Calculated properties

Crystal	Method	Remark	Result
F-43m AgI(110) on F-43m SiGe(110)	r2SCAN+rVV10	-	separation work 0.83 J/m²; shortest nearest-neighbor distance across the interface 2.47 Å; interfacial dipole energy 0.26 eV
tetragonal YSi2 (101)/Hf5Te4 (110)	r2SCAN+rVV10	-	separation work 1.23 J/m²; shortest nearest-neighbor distance across the interface 2.66 Å; contact potential difference 0.16 eV
P63/mmc Nb4AlC3(0001) on P21/c Ba3P14(011)	r2SCAN+rVV10	this method failed a lab check: work of separation	separation work 2.30 J/m²
Cd (0001)/Nb5N6 (0001)	r2SCAN+rVV10	-	separation work 1.61 J/m²; shortest nearest-neighbor distance across the interface 2.91 Å; contact potential difference 0.33 eV
TaC (100)/trigonal Si3N4 (10-10)	r2SCAN+rVV10	this method failed a lab check: work of separation	separation work 2.08 J/m²
P63/mcm Hf5Al3N(10-10) on Pna21 CdP2(100)	r2SCAN+rVV10	this method failed a lab check: work of separation	separation work 1.53 J/m²
Pm-3m SrTiO3(110) on Pmc21 InGaN2(100) [wurtzite (11-20)]	r2SCAN+rVV10	-	separation work 1.58 J/m²; shortest nearest-neighbor distance across the interface 1.90 Å; interfacial dipole energy -1.16 eV
GaPO4 (10-12)/NdPdBi (110)	r2SCAN+rVV10	-	separation work 1.88 J/m²; shortest nearest-neighbor distance across the interface 2.32 Å; interfacial dipole energy 3.16 eV
ZrSiS (001)/Rb2PaF7 (20-1)	r2SCAN+rVV10	this method failed a lab check: work of separation	separation work 0.41 J/m²
Hf5Te4 (110)/ScAl3 (100)	r2SCAN+rVV10	-	separation work 1.42 J/m²; shortest nearest-neighbor distance across the interface 2.77 Å; contact potential difference -0.95 eV
Co2MnSi (110)/Gd2O3 (110)	r2SCAN+rVV10	this method failed a lab check: work of separation	separation work 1.56 J/m²
V3Sn (100)/Bi2MgO6 (100)	r2SCAN+rVV10	this method failed a lab check: work of separation	separation work 6.39 J/m²